Simulation summary

formula & functional & result \\
\hline
tetragonal ZrSiSe (001)/stannite Cu$_{2}$CdGeTe$_{4}$ (110) interface & r2SCAN+rVV10 & shortest film–substrate distance 2.40 Å; interface dipole (ID) -0.0310 eV \\
fcc Cu (110)/monoclinic YNbO$_{4}$ (010) interface & r2SCAN+rVV10 & shortest film–substrate distance 1.96 Å; interface dipole (ID) 0.824 eV \\
TiSi$_{2}$ (111) (Fddd)/cubic BaO (100) interface & r2SCAN+rVV10 & shortest film–substrate distance 1.72 Å; interface dipole (ID) 3.29 eV \\
Cmcm KCuO2(010) on Fd-3m Si(111), fit 2 & r2SCAN+rVV10 & shortest film–substrate distance 3.34 Å \\
cubic ScAl$_{3}$ (111)/tetragonal Cu$_{2}$CdSnS$_{4}$ (103) interface, coincidence cell 3 & r2SCAN+rVV10 & shortest film–substrate distance 2.30 Å; interface dipole (ID) -0.886 eV \\
layered antiperovskite Na$_{4}$OI$_{2}$ (001)/cubic Ag$_{2}$O (100) interface & r2SCAN+rVV10 & shortest film–substrate distance 2.34 Å; interface dipole (ID) -0.683 eV \\
Im-3m Ta(100) on Cmcm MgTi2O5(001) & r2SCAN+rVV10 & shortest film–substrate distance 2.01 Å; interface dipole (ID) -0.294 eV \\
fcc Au (110)/M-LiTa$_{3}$O$_{8}$ (110) interface & r2SCAN+rVV10 & shortest film–substrate distance 2.37 Å; interface dipole (ID) 1.21 eV \\